DFT results

compound & system & functional & remark & principal ⁶³Cu hyperfine value (smallest in size) [MHz] & principal ⁶³Cu hyperfine value (middle in size) [MHz] & principal ⁶³Cu hyperfine value (largest in size) [MHz] & core-polarization part of the isotropic ⁶³Cu hyperfine coupling [MHz] \\
\hline
alpha-Al$_{2}$O$_{3}$ & Cu on the Al site (Cu$_\text{Al}$), charge +1, spin 1/2, about C1 symmetry, nucleus: Cu with 6 O at 1.86 to 1.99 Å, part of the defect and with the most spin & hybrid DFT (HSE06) & transition-metal guests' couplings missed their lab check; much of the isotropic part may be the PAW potential's error; the orbital term is left out, and may be large & -112 & -216 & -614 & -152 \\